{"compound": "CGe3", "space_group": "P-4m2", "method": "r2SCAN meta-GGA", "density of states within about 0.2 eV of the Fermi level [states/eV per atom]": 0.059}
{"compound": "δ-Al3Ni2", "method": "mBEEF", "density of states within about 0.2 eV of the Fermi level [states/eV per atom]": 0.251}
{"compound": "V3Al", "space_group": "P4/mmm", "system": "-1.6% biaxial strain in the (100) plane", "method": "r2SCAN-L", "density of states within about 0.2 eV of the Fermi level [states/eV per atom]": 0.813, "mean Fermi velocity [10⁵ m/s]": 2.540, "energy relative to the unstrained cell [meV/atom]": 6.077, "mean in-plane stress, positive in tension [GPa]": -4.103}
{"compound": "TiTaGe", "space_group": "I4/mmm", "method": "r2SCAN+SOC", "density of states within about 0.2 eV of the Fermi level [states/eV per atom]": 0.506}
{"compound": "Ag3Sc2", "space_group": "I4/mmm", "system": "at 10 GPa", "method": "HSE06 hybrid DFT", "density of states within about 0.2 eV of the Fermi level [states/eV per atom]": 0.455}
{"compound": "ZrP2 (zirconium diphosphide)", "space_group": "P6/mmm", "system": "on the lattice of ZrGa2", "method": "HISS", "density of states within about 0.2 eV of the Fermi level [states/eV per atom]": 0.425, "mean Fermi velocity [10⁵ m/s]": 9.310}
{"compound": "BaMnP2Rh", "space_group": "I-4m2", "method": "HSE06 hybrid DFT", "density of states within about 0.2 eV of the Fermi level [states/eV per atom]": 0.334, "shear modulus (Hill average) [GPa]": 56.81, "Young's modulus (Hill average) [GPa]": 141.1, "elastic constant C11 [GPa]": 211.7, "elastic constant C12 [GPa]": 50.69, "elastic constant C13 [GPa]": 54.94}
{"compound": "GaLi2", "space_group": "Cmcm", "system": "+2% uniaxial strain along [010]", "method": "r2SCAN meta-GGA", "density of states within about 0.2 eV of the Fermi level [states/eV per atom]": 0.219, "energy relative to the unstrained cell [meV/atom]": 1.060, "uniaxial stress, positive in tension [GPa]": 0.920}